| Compound | Symmetry | Theory | Result |
|---|---|---|---|
| Pd6Pt2Al | C2/m | r²SCAN | unscreened plasma energy of free electrons 5.13 eV; least unscreened plasma energy over polarisations 3.84 eV; lowest plasmon 23.34 eV; plasmonic quality −ε1/ε2 at 633 nm 0.67; sunlight absorbed by an opaque piece 28 %; daylight through a 10 nm film 23 % |
| YCo3Sn2 | P6/mmm | r²SCAN | unscreened plasma energy of free electrons 2.74 eV; least unscreened plasma energy over polarisations 2.36 eV; lowest plasmon 14.98 eV; sunlight absorbed by an opaque piece 46 %; daylight through a 10 nm film 27 %; width of hyperbolic range 0.00 eV |
| BaCaBi | P4/nmm | r2SCAN+rVV10 | unscreened plasma energy of free electrons 1.23 eV; lowest plasmon 10.10 eV; sunlight absorbed by an opaque piece 67 %; daylight through a 10 nm film 46 %; width of hyperbolic range 0.00 eV; mean interband ε2 from 800 to 2500 nm 6.5 |
| CsCl-type IrGa | - | r²SCAN | unscreened plasma energy of free electrons 4.92 eV; lowest plasmon 19.83 eV; sunlight absorbed by an opaque piece 46 %; daylight through a 10 nm film 29 %; mean interband ε2 from 800 to 2500 nm 24 |